CH<sub>3</sub>CH(CH<sub>2</sub>)NC(CH<sub>2</sub>)NC(CH<sub>3</sub>)CH<sub>3</sub>* → CH<sub>3</sub>CH(CH<sub>2</sub>)NC(CH<sub>2</sub>)N* + CH<sub>3</sub>CCH<sub>3</sub>* on Ni/Si-terminated NiSi(111) was studied in harmonic transition-state theory on rev-vdW-DF2 (remark: this method missed its lab check on barriers; the surface itself rearranges), where its log₁₀ of the forward rate constant k<sub>f</sub> (s⁻¹) at 200 °C equals 5.9, its log₁₀ of the forward rate constant k<sub>f</sub> (s⁻¹) at 300 °C equals 7.5 and its log₁₀ of the forward rate constant k<sub>f</sub> (s⁻¹) at 400 °C equals 8.7.
Within RPBE on r²SCAN+rVV10 geometries, the short-circuited TiB<sub>2</sub>/wz-Al<sub>0.75</sub>Sc<sub>0.25</sub>N/TiB<sub>2</sub> heterostructure (Ti-terminated electrodes, all layers (0001)-oriented) (8 cation layers, cation-ordered alloy with the minority species in zigzag chains, AlB<sub>2</sub>-structured TiB<sub>2</sub> strained into lattice match with the film, sharp-interface monodomain model) (remark: the same calculation in HSE06 missed its lab check; the electrode is strained by up to 6.8%) is found to have an electron injection barrier at the electrode from which the polarization points away of 1.08 eV, an n-type Schottky barrier with polarisation pointing towards the interface of 1.49 eV, a φ<sub>Bp</sub> at the interface where P points from the electrode into the film of 2.72 eV and a hole injection barrier at the electrode to which the polarization points of 2.32 eV.
a free-standing (112) film of 8 cation layers cut from tetragonal (P42/nmc) Hf0.5Zr0.5O2 (indexed on a 3.6 × 3.6 × 5.2 Å cell, Hf and Zr in alternate planes, with 1 × (O replaced by NH) on each face per 37 Å² cell) was studied in LDA on r²SCAN+rVV10 geometries (remark: not checked against measurements; it may have no barrier to the lower form; rough, as the bare film leaves this phase; only metastable), where its ΔE<sub>rxn</sub> of the bare slab with NH<sub>3</sub>, evolving H<sub>2</sub>O, per O exchanged for NH (negative if exothermic) equals 1.393 eV.
An In vacancy in InGaZnO<sub>4</sub> (P2/m) (Ga and Zn ordered in rows, charge -1, spin 1, on the In site with 6 O at a mean 2.19 Å, about C2h symmetry, nucleus: In with 6 O at 2.09 to 2.26 Å, 2.23 Å from the atom with the most spin, mean of 4 alike) was studied in DD-PBE0 on HSE06 geometries (remark: this charge is never the stable one; the isotropic part lacks core polarization), where its Fermi contact hyperfine parameter a of ¹¹⁵In equals -38.8 MHz and its axial component of the ¹¹⁵In hyperfine tensor, (A∥ − a<sub>iso</sub>)/2 equals -1.07 MHz.